Computed values

a-Al2O3 with an OH site density of 7.2 sites/nm², reaction O-H* + MoF6 → O-MoF5* + HF at a full inhibitor layer of acetic acid (bound by AcOH + OH* → C2H3O2* + H2O; 5.4 per nm²), 1.11 nm² cell by optB88-vdW//r2SCAN+rVV10 (remark: not checked against measurements; from a constrained structure, not a true saddle; its electronic state is in doubt; one patch of a glass that a learned potential made; the constraint may raise the top; the inhibitors move aside, over an unknown barrier; the reference layer relaxed to a lower form; the slab has a lower form; the true top may be higher) => change in transition-state energy on inhibition, inhibited minus uninhibited, most favourable site on each surface 2.84 eV
bare (100) face of TiN, reaction Ru(EtCp)2 → C14H17Ru* + H* (by C-H scission, on the surface's metal atoms; Ru(EtCp)2 = bis(ethylcyclopentadienyl)ruthenium) at a full inhibitor layer of p-toluidine (bound by toluidine → C7H8N* + ½ H2; 5.6 per nm²), 1.78 nm² cell, gas at 10 Pa by transition-state theory on rev-vdW-DF2//r2SCAN+rVV10 (remark: not checked against measurements; a surface atom is drawn up, over an unknown barrier; from a constrained structure, not a true saddle; its electronic state is in doubt; with estimated vibrations) => activation energy for reaction out of the adsorbed state from the Arrhenius equation at 250 °C 7.10 eV, log10[k(250 °C)/s⁻¹] for the adsorbed precursor state reacting -55.0, log10 of the reactive sticking coefficient at 250 °C -69.4